Computed values

| Compound | Case | Method | Remark | Adsorption free energy in the harmonic approximation at 200 °C and 10 Pa [eV] | Adsorption free energy in the harmonic approximation at 300 °C and 10 Pa [eV] | Adsorption free energy in the harmonic approximation at 400 °C and 10 Pa [eV] |
|---|---|---|---|---|---|---|
| surface-bound I2 on silicon-terminated NiSi2(111) | - | optB88-vdW//rev-vdW-DF2 | the same calculation in rev-vdW-DF2 missed its lab check on binding energies | 0.17 | 0.39 | 0.62 |
| Al(N(CH3)2)Cl2 adsorbed on Al/Rh-terminated RhAl(110) | - | rev-vdW-DF2 | this method missed its lab check on binding energies | -0.95 | -0.66 | -0.38 |
| cyclo[CH(SiI3)CHCHCHCH] adsorbed on Si-terminated TiSi(210) (axes b < c < a) | - | rev-vdW-DF2 | this method missed its lab check on binding energies | -0.76 | -0.48 | -0.19 |
| SiI2 adsorbed on Co/Si-terminated CoSi2(110) | - | rev-vdW-DF2 | this method missed its lab check on binding energies; an adsorbate has partly split | -1.33 | -1.06 | -0.80 |
| CH2NH* on Al-terminated θ-CuAl2(001) | - | rev-vdW-DF2 | this method missed its lab check on binding energies | -1.17 | -0.90 | -0.63 |
| Al(CH3)2I adsorbed on Al-terminated Al3Ti(110) | - | optB88-vdW//rev-vdW-DF2 | the same calculation in rev-vdW-DF2 missed its lab check on binding energies; an adsorbate has partly split; some starts fell apart, so it may be short-lived | 0.07 | 0.35 | 0.62 |
| AlBr3/γ-TiAl(110) (Al-terminated) | - | r2SCAN+rVV10//rev-vdW-DF2 | the same calculation in rev-vdW-DF2 missed its lab check on binding energies; the slab's lower magnetic state isn't used | -0.93 | -0.68 | -0.42 |
| surface-bound AlH2F on aluminum-terminated RuAl(100) | - | rev-vdW-DF2 | this method missed its lab check on binding energies | -1.03 | -0.76 | -0.49 |
| AlH2Cl* on Cu(111) | - | rev-vdW-DF2 | this method missed its lab check on binding energies | -0.38 | -0.13 | 0.12 |
| RhI3* on Rh(111) | - | RPBE//rev-vdW-DF2 | the same calculation in rev-vdW-DF2 missed its lab check on binding energies | -2.90 | -2.61 | -2.32 |
| cyclo-CH(CH3)CH2CH2CH2CH2 adsorbed on the Hf/N-terminated HfN(100) surface | - | r2SCAN+rVV10//rev-vdW-DF2 | the same calculation in rev-vdW-DF2 missed its lab check on binding energies; the program warned about an electronic state | 0.49 | 0.74 | 0.98 |
| single-atom Br adsorbate on the Si termination of tetragonal MoSi2(112) | - | optB88-vdW//rev-vdW-DF2 | the same calculation in rev-vdW-DF2 missed its lab check on binding energies | -2.28 | -2.08 | -1.88 |
| SiH2I2* on Mo(111) | - | r2SCAN+rVV10//rev-vdW-DF2 | the same calculation in rev-vdW-DF2 missed its lab check on binding energies; some starts fell apart, so it may be short-lived | -0.17 | 0.08 | 0.33 |
| CH3CH2I adsorbed on Co(0001) | - | rev-vdW-DF2 | this method missed its lab check on binding energies | 0.14 | 0.38 | 0.62 |
| SiF3N(CH3)2 adsorbed on Si-terminated HfSi(210) (axes b < c < a) | - | optB88-vdW//rev-vdW-DF2 | the same calculation in rev-vdW-DF2 missed its lab check on binding energies | 0.39 | 0.67 | 0.95 |
| H2O/β-Mo2N(001) (mixed Mo/N termination) | - | optB88-vdW//rev-vdW-DF2 | the same calculation in rev-vdW-DF2 missed its lab check on binding energies | 0.26 | 0.48 | 0.69 |
| CH3CH2I adsorbed on Ru(0001) | - | optB88-vdW//rev-vdW-DF2 | the same calculation in rev-vdW-DF2 missed its lab check on binding energies | -0.19 | 0.06 | 0.30 |
| TiF4 adsorbed on the Si/Ti termination of Ti5Si3(0001) | - | optB88-vdW//rev-vdW-DF2 | the same calculation in rev-vdW-DF2 missed its lab check on binding energies; the program warned about an electronic state | -1.24 | -0.98 | -0.72 |
| Al(C2H5)2(acac) adsorbed on Al/Co-terminated CoAl(110) | acac: acetylacetonate | optB88-vdW//rev-vdW-DF2 | the same calculation in rev-vdW-DF2 missed its lab check on binding energies; the program warned about an electronic state | -0.30 | 0.05 | 0.40 |
| N(CH3)3 on Ni-terminated δ-Ni2Si(100), indexed with b < a < c | - | r2SCAN+rVV10//rev-vdW-DF2 | the same calculation in rev-vdW-DF2 missed its lab check on binding energies | -0.41 | -0.16 | 0.09 |
| HF adsorbed on the Al/Ir termination of IrAl(110) | - | rev-vdW-DF2 | this method missed its lab check on binding energies | 0.71 | 0.92 | 1.12 |
| Ru(EtCp)2 adsorbed on Ru/Si-terminated CsCl-type RuSi(110) | - | optB88-vdW//rev-vdW-DF2 | the same calculation in rev-vdW-DF2 missed its lab check on binding energies | 0.32 | 0.59 | 0.86 |
| ZnCl2 adsorbed on Ir(111) | - | rev-vdW-DF2 | this method missed its lab check on binding energies | -0.58 | -0.34 | -0.11 |
| Ti(CH3CH(CH3)O)4 adsorbed on N/Ti-terminated TiN(100) | - | optB88-vdW//rev-vdW-DF2 | the same calculation in rev-vdW-DF2 missed its lab check on binding energies | -2.50 | -2.11 | -1.72 |
| CO adsorption on Si-terminated MnP-type RhSi(011), axes ordered b < a < c | - | RPBE//rev-vdW-DF2 | the same calculation in rev-vdW-DF2 missed its lab check on binding energies | 0.37 | 0.60 | 0.84 |
| Ni(EtCp)2 adsorbed on Ni/Si-terminated NiSi(111) | - | rev-vdW-DF2 | this method missed its lab check on binding energies | -0.51 | -0.18 | 0.16 |
| NO adsorbed on Co/Si-terminated CoSi(100) | - | optB88-vdW//rev-vdW-DF2 | the same calculation in rev-vdW-DF2 missed its lab check on binding energies | -1.28 | -1.04 | -0.81 |
| cyclic surface species [CH2CH2CH2CHCH] on the Al termination of Al3Ta(110) | - | r2SCAN+rVV10//rev-vdW-DF2 | the same calculation in rev-vdW-DF2 missed its lab check on binding energies | 0.77 | 1.04 | 1.31 |
| Zn(ads) on W(110) | - | rev-vdW-DF2 | this method missed its lab check on binding energies | -0.55 | -0.35 | -0.15 |
| SiF3N(CH3)2(ads) on the mixed Si–Ti termination of C54-TiSi2(131) (unit cell edges a < b < c) | - | r2SCAN+rVV10//rev-vdW-DF2 | the same calculation in rev-vdW-DF2 missed its lab check on binding energies | 0.18 | 0.46 | 0.74 |
| NO/ScSi(010) (Sc/Si-terminated, axis convention c < a < b) | - | rev-vdW-DF2 | this method missed its lab check on binding energies | -2.27 | -2.03 | -1.78 |
| SiBr3CH3 adsorbed on Si-terminated TaSi2(10-12) | - | optB88-vdW//rev-vdW-DF2 | the same calculation in rev-vdW-DF2 missed its lab check on binding energies | 0.66 | 0.92 | 1.17 |